Sm$_2$Nd$_2$NICl$_4$ (space group C2/m, no. 12) by r2SCAN+rVV10 -> DOS at the Fermi level (SOC included) 0.06 per eV per atom
Y5ScSb6 (space group C2/m) by r2SCAN+rVV10 -> DOS at the Fermi level (SOC included) 0.12 per eV per atom
La6Pt4Sn (space group Cmcm) by r2SCAN -> DOS at the Fermi level (SOC included) 0.59 per eV per atom
FeLa$_3$Sb (space group Pm-3m, no. 221) by r2SCAN+rVV10 -> DOS at the Fermi level (SOC included) 0.71 per eV per atom
Fe3InSnS2 (space group R-3m) by r2SCAN -> DOS at the Fermi level (SOC included) 0.32 per eV per atom
RhThH$_4$ (space group P2$_1$/m, no. 11) by r2SCAN -> DOS at the Fermi level (SOC included) 0.20 per eV per atom
Hg$_3$Gd (space group P6$_3$/mmc, no. 194) by r2SCAN -> DOS at the Fermi level (SOC included) 0.51 per eV per atom
In$_9$Au$_2$Ba$_3$ (space group Immm, no. 71) by r2SCAN -> DOS at the Fermi level (SOC included) 0.40 per eV per atom
Ti$_2$PtTe$_6$ (space group P-31m, no. 162) by r2SCAN+rVV10 -> DOS at the Fermi level (SOC included) 0.39 per eV per atom
Pt$_5$RuNi$_6$ (space group Immm, no. 71) by r2SCAN -> DOS at the Fermi level (SOC included) 1.13 per eV per atom, cohesive energy per atom with spin-orbit coupling (SOC) 5.00 eV/atom
TaMo5 (space group Cmmm) by r2SCAN -> DOS at the Fermi level (SOC included) 0.46 per eV per atom
Zn$_2$Au$_2$MgBa (space group P-3m1, no. 164) by r2SCAN -> DOS at the Fermi level (SOC included) 0.45 per eV per atom
GaNi$_9$Sb$_2$ (space group P4/mmm, no. 123) by r2SCAN -> DOS at the Fermi level (SOC included) 0.38 per eV per atom
NbAuS$_3$ (space group Cmcm, no. 63) by r2SCAN -> DOS at the Fermi level (SOC included) 0.02 per eV per atom
WNi2Ir (space group Pmmn) by r2SCAN -> DOS at the Fermi level (SOC included) 0.73 per eV per atom, cohesive energy per atom with spin-orbit coupling (SOC) 5.93 eV/atom
Ga$_2$IrRuSr (space group I-4m2, no. 119) by r2SCAN -> DOS at the Fermi level (SOC included) 0.62 per eV per atom